Calculated properties

short-circuited Pt(001)/PbZr0.5Ti0.5O3(001)/Pt(001) capacitor with a tetragonal P4mm film, 17 cation planes thick, ending in PbO, ordered alloy, fcc Pt strained to fit the film, abrupt single-domain model, at the interface that the polarization points away from
functional: r2SCAN+rVV10
remark: not checked against measurements
density of atomic contacts across the interface between film-side O and electrode-side Pt: 6.3 per nm²
min. contact length (film O to electrode Pt): 1.94 Å
mean contact distance d(O_film–Pt_electrode): 1.98 Å
density of atomic contacts across the interface between film-side Pb and electrode-side Pt: 6.3 per nm²
min. contact length (film Pb to electrode Pt): 2.74 Å
mean contact distance d(Pb_film–Pt_electrode): 2.74 Å

aqueous conversion of [Fe(C6H4NO2)(H2O)4]²⁺ (octahedral, sextet, ligand bound by 1 carboxyl O and 1 ring N) to [Fe(C6H5NO2)(OH)(H2O)4]²⁺ (octahedral, sextet, ligand bound by 1 carboxyl O, protonated at ring N), balanced by liquid water; ligand, in any protonation state: picolinate
functional: PBE0-D3(BJ)/SMD//B3LYP-D4 with no outer waters
remark: not checked against measurements
change in standard Gibbs free energy at 25 °C: 8.4 kJ mol⁻¹

amorphous SiO2 with 4.1 OH per nm², trichloro(cyclopentadienyl)hafnium adsorbed on a full inhibitor layer of acetic acid (bound by AcOH + OH* → C2H3O2* + H2O; 3.4 per nm²), 1.45 nm² cell, gas at 10 Pa
functional: transition-state theory on rev-vdW-DF2//r2SCAN+rVV10
remark: not checked against measurements; one patch of a glass that a learned potential made; the slab has a lower form; with estimated vibrations
lg θ_eq for molecular adsorption at 250 °C, with no reactions considered: -8.4

wurtzite gallium(III) nitride (No. 186), Ga-site Ti (Ti_Ga), charge 0, spin 1/2, about Cs symmetry, nucleus: N with 3 Ga at 1.94 Å and 1 Ti at 2.04 Å, 2.04 Å from the atom with the most spin
functional: HSE06
p-orbital spin population in the atom's PAW sphere: -0.003 electrons

bare (0001)-oriented ruthenium surface, C atom (bonded to 3 H and N; C-N 1.45 Å; one of 4 alike) of intact adsorbed Sn(NMe2)4, coverage 0.99 per nm²
functional: r2SCAN ΔSCF on r2SCAN+rVV10 geometries
remark: not checked against measurements; partly dissociated, with a bond stretched by over 18%; at best metastable, as a reacted form is lower
Fermi-referenced carbon 1s binding energy plus the adsorbate-free surface's work function, minus the 1s binding energy of carbon bonded to 3 H and N in gaseous Sn(NMe2)4: -1.09 eV
initial-state term of the C 1s BE shift against C bonded to 3 H and N in tetrakis(dimethylamido)tin(IV) vapour, after addition of the work function of the surface without the adsorbate: 1.48 eV
final-state (screening) part of the C 1s shift (relative to C bonded to 3 H and N in gaseous Sn(NMe2)4, after adding the adsorbate-free surface's work function): -2.57 eV

ZrCuGe (No. 62), r2SCAN structure, axes b < a < c
functional: r2SCAN + SOC
ballistic-limit conductance per cross-sectional area, current crossing the (001) plane: 0.310 ×10¹⁵ S/m²
ballistic-limit conductance per cross-sectional area, current crossing the (100) plane: 0.452 ×10¹⁵ S/m²
ballistic-limit conductance per cross-sectional area, current crossing the (010) plane: 0.335 ×10¹⁵ S/m²
ballistic-limit conductance per cross-sectional area, current crossing the (110) plane: 0.360 ×10¹⁵ S/m²
ballistic-limit conductance per cross-sectional area, current crossing the (101) plane: 0.420 ×10¹⁵ S/m²
ballistic-limit conductance per cross-sectional area, current crossing the (011) plane: 0.333 ×10¹⁵ S/m²

gas-phase dissociation IrCp(OH2) → Ir(OH2) + Cp
functional: r2SCAN-D4//ωB97X-D3(BJ)
remark: not checked against measurements; includes a large, rough spin-orbit shift; a ground state's spin is unsure
BDE at 0 K: 3.46 eV

decomposition of the HCl adsorbate to Cl and H adatoms on silicon-terminated TaSi2(10-12)
functional: rev-vdW-DF2
remark: this method missed its lab check
forward barrier E_a,fwd, referenced to the adsorbed reactant: 0.09 eV
apparent activation barrier, referenced to the gas-phase reactant: -0.15 eV

reaction 23/2 NiAl(s) + Ni(Me-amd)2(g) → 5/2 Ni5Al3(s) + 4 AlN(s) + 7/2 C(s) + 9/2 CH4(g), Me-amd: N,N'-dimethylacetamidinate
functional: optB88-vdW//rev-vdW-DF2
remark: this method missed its lab check, putting depositions too far uphill
electronic energy of reaction: -13.36 eV
ΔG at 200 °C with each gas at 1 bar: -14.96 eV
ΔG at 300 °C with each gas at 1 bar: -15.22 eV
ΔG at 400 °C with each gas at 1 bar: -15.46 eV

gas-phase reaction TiCp(OEt)3 → TiCp(OEt)2 + OEt
functional: a collision-limit estimate on CCSD(T)//PBE0-D3(BJ)
remark: not checked against measurements
log10(k∞,max/s⁻¹) at 200 °C: -19.7
log10(k∞,max/s⁻¹) at 300 °C: -12.6
log10(k∞,max/s⁻¹) at 400 °C: -7.7

reaction Ru(cod)(CO)3(g) → Ru(s) + 13/2 C(s) + 3/2 CO2(g) + 3 CH4(g), cod: 1,5-cyclooctadiene
functional: rev-vdW-DF2
remark: this method missed its lab check, putting depositions too far uphill
electronic energy of reaction: -4.50 eV
ΔG at 200 °C with each gas at 1 bar: -6.75 eV
ΔG at 300 °C with each gas at 1 bar: -7.18 eV
ΔG at 400 °C with each gas at 1 bar: -7.59 eV

gadolinium-doped ZrO2 in the polar Pca2_1 phase, Gd on 6.25% of cation sites with compensating V_O on 1.56% of O sites, stress-free, one quasi-random Zr30Gd2O63 cell, single domain, axis 1 the long one and 3 along the polarization as counted from fluorite
functional: PBEsol
remark: not checked against measurements
piezoelectric strain constant d33: -1.9 pm/V
piezoelectric strain constant d31: 0.1 pm/V
piezoelectric strain constant d32: -3.6 pm/V
piezoelectric strain constant d15: -0.6 pm/V
piezoelectric strain constant d24: 12.4 pm/V
d33,f of a substrate-clamped film along the c axis: -3.13 pm/V

the reaction WOCl4* + H* → WOCl3* + HCl* on W(110)
functional: r2SCAN+rVV10//rev-vdW-DF2
remark: this method puts whole depositions too far uphill
surface reaction energy ΔE, each adsorbate in its own cell: 1.36 eV

asymmetric 43.2° grain boundary (5 -8 4)/(-10 -2 1) (Σ35) in fcc Cu
functional: r2SCAN
remark: not checked against measurements
excess energy of the grain boundary per unit area: 1.03 J m⁻²

isolated system of one neutral potassium atom and one neutral tungsten atom, lowest electronic state found, relative to the separate atoms
functional: scalar-relativistic r2SCAN
remark: not checked against measurements
V(r = 0.3 Å): 8082.8 eV
V(r = 0.35 Å): 5399.0 eV
V(r = 0.4 Å): 3717.3 eV
V(r = 0.45 Å): 2605.9 eV
V(r = 0.5 Å): 1868.4 eV
V(r = 0.6 Å): 1031.4 eV

aqueous conversion of [TiCl2(H2O)4]⁺ (octahedral, doublet) to [TiCl2(H2O)5]⁺ (pentagonal bipyramidal, doublet), balanced by liquid water
functional: PBE0-D3(BJ)/SMD//B3LYP-D4 with no outer waters
remark: not checked against measurements
change in standard Gibbs free energy at 25 °C: 37.7 kJ mol⁻¹

YNiSn (No. 62), r2SCAN structure, axes b < a < c
functional: r2SCAN + SOC
ballistic-limit conductance per cross-sectional area, current crossing the (001) plane: 0.326 ×10¹⁵ S/m²
ballistic-limit conductance per cross-sectional area, current crossing the (100) plane: 0.369 ×10¹⁵ S/m²
ballistic-limit conductance per cross-sectional area, current crossing the (010) plane: 0.535 ×10¹⁵ S/m²
ballistic-limit conductance per cross-sectional area, current crossing the (110) plane: 0.492 ×10¹⁵ S/m²
ballistic-limit conductance per cross-sectional area, current crossing the (101) plane: 0.353 ×10¹⁵ S/m²
ballistic-limit conductance per cross-sectional area, current crossing the (011) plane: 0.501 ×10¹⁵ S/m²

thermal ALD of Ir on Ir(111) from Ir(MeCp)(cod), then O3, doses: 10 Pa for 2 s then 100 Pa for 10 s, with 5 s purges, cod: 1,5-cyclooctadiene
functional: a mean-field microkinetic model on optB88-vdW//rev-vdW-DF2 (worse than guessing on published processes)
remark: this model missed its lab check; the model has no sink for the precursor's carbon, so any that stays limits growth; saturation is unsure, as dense layers rebuild the surface; no growth of Ir, with solid IrO2 favoured; that may be false, as this functional puts deposition too far uphill
net growth per cycle (GPC) of Ir at 100 °C: 0.00 atoms/nm²
net growth per cycle (GPC) of Ir at 200 °C: 0.00 atoms/nm²

a single C adatom on bare α-Al2O3(0001)
functional: transition-state theory on r2SCAN+rVV10
remark: this method missed its lab check on barriers; the prefactor is assumed, and may be tenfold off
single-path hopping rate in the most favourable direction at 25 °C: 9.2e-13 s⁻¹
single-path hopping rate in the most favourable direction at 100 °C: 1.1e-07 s⁻¹
single-path hopping rate in the most favourable direction at 250 °C: 0.077 s⁻¹
single-path hopping rate in the most favourable direction at 400 °C: 140 s⁻¹

the reaction CH3CH2CHC* → CH3CHCHC* + H* on Si-terminated ZrSi2(021) (axes c < a < b)
functional: rev-vdW-DF2
remark: not checked against measurements
surface reaction energy ΔE, each adsorbate in its own cell: -0.36 eV

polar orthorhombic (Pca21) Hf0.5Zr0.5O2 with Gd on 6.25% of the cation sites, Ga on 6.25% of the cation sites and compensating vacancies on 3.12% of the O sites, stress-free, one quasi-random Hf14Zr14Gd2Ga2O62 cell, uniform polarization reversal with oxygen crossing the cation planes, through Pbcm
functional: HSE06 on r2SCAN+rVV10 geometries
remark: not checked against measurements; includes an atom's hop to another site
polarisation switching barrier: 186.3 meV per formula unit

Dy2O3 (Ia-3), Ti on Dy's site, on the 8a site with 6 O neighbours at a mean 2.28 Å, with the pure elements as reservoirs
functional: HSE06
remark: a hybrid suits this metal reservoir poorly; the guest's 4f shell is frozen; not checked against measurements
defect formation energy at mid-gap: 0.61 eV
stable charge state q at midgap E_F: 1 e
defect formation energy at the valence band maximum (q = +1): -2.13 eV
defect formation energy at the valence band maximum (q = 0): 1.59 eV
defect formation energy at the valence band maximum (q = -1): 6.95 eV

W5Si3 (I4/mcm), Cl on Si's site, the 8h Si site
functional: LAK + defect scattering theory
remark: not checked against measurements; spin-orbit coupling would change it
direction-averaged residual resistivity per atomic percent in the dilute limit: 38.9 μΩ cm per at.%

one vanadium atom on an unsupported 1H-TaS2 monolayer with a pair of sulfur vacancies stacked directly above one another in the two faces, where it lands
functional: rev-vdW-DF2
q_Bader(V): 0.71 e
local magnetic moment on the V atom from Hirshfeld partitioning: 1.19 μ_B
total magnetic moment: 1.74 μ_B
shortest V–S distance d_min: 2.30 Å
shortest V–Ta distance d_min: 2.59 Å

hydrolysis of SiF3-OSi(NH2)3 (a SiON cluster model) at the Si-O bond by liquid water, 3 further explicit waters, in pure water, associative path
functional: ωB97M-V/SMD//B3LYP-D4
remark: this method missed its lab check
ΔG(separated reactants → adduct IM3) at 25 °C: 22.0 kJ mol⁻¹
fourth transition-state free energy with respect to infinitely separated reactants (silicon–oxygen bond cleavage, 25 °C): 26.3 kJ mol⁻¹
Gibbs free energy of the product complex relative to the separated reactants at 25 °C: -27.2 kJ mol⁻¹

c-silicon, B–H complex (B_Si–H_i), charge 0, C3v symmetry
functional: RPBE at r2SCAN's lattice
d(H–B) at the defect (64-atom host supercell, 1 k-point): 1.326 Å

tetragonal (P42/nmc) ZrO2 with Ga on 6.25% of the cation sites and F on 3.12% of the anion sites, stress-free, one quasi-random Zr30Ga2O62F2 cell
functional: PBEsol
remark: the same calculation in r2SCAN+rVV10 missed its lab check
relative energy with respect to the ferroelectric Pca2_1 phase: 7.3 meV per formula unit

the gas-phase dissociation SnMe3Et → SnMe3 + C2H5
functional: PBE0-D3(BJ)//ωB97X-D3(BJ)
remark: not checked against measurements
BDE at 0 K: 2.68 eV

zincblende gallium(III) arsenide, Ga-site Er (Er_Ga), neutral
functional: HSE06
remark: from a small supercell, whose images affect the defect strongly
d(Er–As) for the 4 closest As atoms: 2.68 Å
Er–As bond-stretching force constant (4 nearest As neighbours): 7.7 eV/Å²

first transition state in the aqueous cleavage of the Ge-H bond of Ge(GeH3)(OH)2-H (a cluster model of germanium) by OH⁻, 3 further explicit waters, etchant at 1 mol/L, associative path; at this point: Ge-O forms
functional: ωB97M-V/SMD//B3LYP-D4
bond order (Wiberg) of the Ge–H linkage to the departing fragment: 0.90
central Ge atomic charge (IAO): 1.05 e
intrinsic atomic orbital (IAO) charge of the departing hydrogen: -0.12 e
Wiberg bond order of the Ge–O bond being formed: 0.10

InGaZnO4 with an amorphous structure, Zn atom (neighbours O at 2.07, 2.08, 2.11, 2.16 and 2.16 Å; nearest metal Zn at 2.71 Å; 3.2 Å from the defect) at interstitial H (charge +1; as a hydroxyl; nearest metals Zn at 2.4 Å, In at 2.7 Å, In at 2.9 Å, Zn at 2.9 Å and In at 2.9 Å)
functional: r2SCAN
remark: such values missed their lab check; a learned potential made the glass; includes a lasting rearrangement of the glass
QCC C_Q for Zn-67: 8.6 MHz
η_Q: 0.30

Cu2O(100) model of the Cu native oxide, with 5.6 bridging OH sites per nm², reaction [C6H6N]* + MoCl5 → Cl* + [C6H6N]MoCl4 at a full inhibitor layer of aniline (bound by aniline + OH* → C6H6N* + H2O; 4.2 per nm²), less one molecule per cell,, 1.43 nm² cell, gas at 10 Pa
functional: transition-state theory on rev-vdW-DF2//r2SCAN+rVV10
remark: not checked against measurements; a structure isn't fully relaxed; from a constrained structure, not a true saddle; the adsorbed precursor is ionized, so this holds only at about one per cell; with estimated vibrations
log10 k_fwd (k_fwd in s⁻¹, adsorbed reactant) at 400 °C: 0.3